Computed values

NZP-type TlZr$_2$P$_3$O$_{12}$ by r2SCAN meta-GGA => E_above_hull 0.0 meV/atom, cohesive energy (E$_{coh}$) 6.05 eV per atom, theoretical density 4.15 g/cm³, spin-orbit-corrected formation energy per atom -2.829 eV per atom
In$_2$CdSe$_4$ (space group P$\bar{4}$2m, tetragonal) by r²SCAN+rVV10 => E_above_hull 0.0 meV/atom, cohesive energy (E$_{coh}$) 3.20 eV per atom, theoretical density 5.46 g/cm³ [expt.: density = 5.54 g/cm³ (direct experimental density, not x-ray)]